[r2SCAN+rVV10] wurtzite-type AlN, (0001) film at +3% biaxial strain: effective coordination of Al atoms = 4.0, average bond length of Al = 1.918 Å, effective coordination of N atoms = 4.0, average bond length of N = 1.918 Å
[r2SCAN+rVV10] lanthanum-doped AlN, rocksalt phase, doping level 4.17% of cation sites, stress-free, one quasi-random Al46La2N48 cell: effective coordination of Al atoms = 5.8, average bond length of Al = 2.037 Å, effective coordination of La atoms = 6.0, average bond length of La = 2.292 Å, effective coordination of N atoms = 5.7, average bond length of N = 2.042 Å
[r2SCAN+rVV10] calcium and tantalum co-doped zinc blende AlN, 8.33 at.% Ca and 4.17 at.% Ta on the cation sublattice, stress-free, one quasi-random Al42Ca4Ta2N48 cell: effective coordination of Al atoms = 3.9, average bond length of Al = 1.899 Å, effective coordination of Ta atoms = 4.0, average bond length of Ta = 1.944 Å, effective coordination of Ca atoms = 4.0, average bond length of Ca = 2.236 Å
[r2SCAN+rVV10] wurtzite Al0.75Sc0.25N in which Si replaces 4.17% of the cations and C replaces 4.17% of the anions, stress-free, one quasi-random Al34Sc12Si2C2N46 cell: effective coordination of Al atoms = 4.0, average bond length of Al = 1.905 Å, effective coordination of Sc atoms = 4.0, average bond length of Sc = 2.075 Å, effective coordination of Si atoms = 4.0, average bond length of Si = 1.816 Å
[r2SCAN+rVV10] zinc and vanadium co-doped zinc blende AlN, 33.3 at.% Zn and 16.7 at.% V on the cation sublattice, stress-free, one quasi-random Al24Zn16V8N48 cell: effective coordination of Al atoms = 3.9, average bond length of Al = 1.883 Å, effective coordination of V atoms = 3.8, average bond length of V = 1.812 Å, effective coordination of Zn atoms = 3.8, average bond length of Zn = 2.008 Å
[r2SCAN+rVV10] wurtzite AlN with C on 2.08% of the anion sites and O on 2.08% of the anion sites, stress-free, Al48CN46O cell: effective coordination of Al atoms = 4.0, average bond length of Al = 1.890 Å, effective coordination of N atoms = 4.0, average bond length of N = 1.889 Å, effective coordination of C atoms = 4.7, average bond length of C = 1.960 Å
[r2SCAN+rVV10] monoclinic (P21/c) Hf0.5Zr0.5O2 with Al on 6.25% and Ce on 3.12% of cation sites and compensating vacancies on 1.56% of O sites, stress-free, one quasi-random Zr15Hf14Al2CeO63 cell: effective coordination of Al atoms = 5.3, average bond length of Al = 1.934 Å, effective coordination of Hf atoms = 6.6, average bond length of Hf = 2.124 Å, effective coordination of Zr atoms = 6.6, average bond length of Zr = 2.135 Å
[r2SCAN+rVV10] wurtzite Al0.75Sc0.25N in which Hf replaces 4.17% of the cations and C replaces 4.17% of the anions, stress-free, one quasi-random Al34Sc12Hf2C2N46 cell: effective coordination of Al atoms = 4.0, average bond length of Al = 1.909 Å, effective coordination of Sc atoms = 4.0, average bond length of Sc = 2.082 Å, effective coordination of Hf atoms = 4.0, average bond length of Hf = 2.062 Å
[r2SCAN+rVV10] Al-doped tetragonal (P42/nmc) ZrO2 with Al on 6.25% of cation sites and compensating vacancies on 1.56% of O sites, clamped to the polar phase's (111) plane at +1% biaxial strain, in its own lowest orientation, one quasi-random Zr30Al2O63 cell: effective coordination of Al atoms = 4.0, average bond length of Al = 1.835 Å, effective coordination of Zr atoms = 6.3, average bond length of Zr = 2.141 Å, effective coordination of O atoms = 3.0, average bond length of O = 2.112 Å
[r2SCAN+rVV10] Al0.83Sc0.17N (wurtzite), La content 8.33% of cation sites, stress-free, one quasi-random Al36Sc8La4N48 cell: effective coordination of Al atoms = 3.9, average bond length of Al = 1.912 Å, effective coordination of La atoms = 4.0, average bond length of La = 2.311 Å, effective coordination of Sc atoms = 3.9, average bond length of Sc = 2.081 Å
[r2SCAN+rVV10] AlN (wurtzite), Gd content 33.3% of cation sites, (0001) film at +1% biaxial strain, one quasi-random Al32Gd16N48 cell: effective coordination of Al atoms = 3.9, average bond length of Al = 1.931 Å, effective coordination of Gd atoms = 4.1, average bond length of Gd = 2.268 Å, effective coordination of N atoms = 3.3, average bond length of N = 1.975 Å
[r2SCAN+rVV10] wurtzite AlN with Li on 8.33% of the cation sites and Hf on 16.7% of the cation sites, stress-free, one quasi-random Al36Hf8Li4N48 cell: effective coordination of Al atoms = 3.9, average bond length of Al = 1.896 Å, effective coordination of Hf atoms = 4.0, average bond length of Hf = 2.040 Å, effective coordination of Li atoms = 3.8, average bond length of Li = 2.073 Å